Computed values

transition-state theory on HSE06-D3(BJ)//r2SCAN+rVV10 with a ωB97M-V cluster correction run on a-SiO₂ slab carrying 1.4 free OH per nm² of surface, etch step (*O)3SiF + H2O(g) → (*O)2SiF(OH) + *OH (H2O breaking the Si-O back bond), reacting Si: initial d(Si-F) = 1.58 Å, d(Si-O) = 1.62, 1.64, 1.66 Å, 1.66 Å bond broken, 1.45 nm² supercell (remark: r2SCAN+rVV10 missed its lab check on barriers; a higher saddle may lie on the way; one patch of a glass that a learned potential made; one site of one small amorphous model; the surface is metastable, as it has a lower form) finished: log10 of the rate of passage through the TS in s⁻¹ per free site from the gas-phase reactant at 1 Torr and 250 °C = 0.9, log10 of the rate of passage through the TS in s⁻¹ per free site from the gas-phase reactant at 1 Torr and 600 °C = 1.3, log10 k (k in s⁻¹, reaction from the adsorbed state, 25 °C) = -0.1, log10 k (k in s⁻¹, reaction from the adsorbed state, 250 °C) = 5.0, log10 k (k in s⁻¹, reaction from the adsorbed state, 600 °C) = 7.6
transition-state theory on HSE06-D3(BJ)//r2SCAN+rVV10 with a CCSD(T) cluster correction run on otherwise hydrogen-covered silicon (001)-(2×1) surface, reaction SiH3CH3(g) → SiH3* + CH3* (dissociative adsorption) at the two atoms of one dimer (bare Si and bare Si), slab model with a 2.36 nm² lateral cell (remark: r2SCAN+rVV10 missed its lab check on barriers) finished: log rate (base 10, s⁻¹ per free site) with the gas at 1 Torr as the initial state, at 400 °C = -6.0, log rate (base 10, s⁻¹ per free site) with the gas at 1 Torr as the initial state, at 600 °C = -4.1, log rate (base 10, s⁻¹ per free site) with the gas at 1 Torr as the initial state, at 800 °C = -2.8, log rate (base 10, s⁻¹ per free site) with the gas at 1 Torr as the initial state, at 1000 °C = -1.9, log10 of the surface reaction rate constant in s⁻¹, starting from the adsorbed state, at 400 °C = 1.8, log10 of the surface reaction rate constant in s⁻¹, starting from the adsorbed state, at 600 °C = 4.3
transition-state theory on HSE06-D3(BJ)//r2SCAN+rVV10 run on clean Si(001)-2×1 capped by two atomic layers of Ge, reaction GeH4(g) → GeH3* + H* (dissociative adsorption) at the two atoms of one dimer (bare Ge and bare Ge), slab model with a 2.36 nm² lateral cell (remark: r2SCAN+rVV10 missed its lab check on barriers) finished: log rate (base 10, s⁻¹ per free site) with the gas at 1 Torr as the initial state, at 400 °C = 0.7, log rate (base 10, s⁻¹ per free site) with the gas at 1 Torr as the initial state, at 600 °C = 1.3, log rate (base 10, s⁻¹ per free site) with the gas at 1 Torr as the initial state, at 800 °C = 1.7, log rate (base 10, s⁻¹ per free site) with the gas at 1 Torr as the initial state, at 1000 °C = 2.1, log10 of the surface reaction rate constant in s⁻¹, starting from the adsorbed state, at 400 °C = 6.8, log10 of the surface reaction rate constant in s⁻¹, starting from the adsorbed state, at 600 °C = 8.0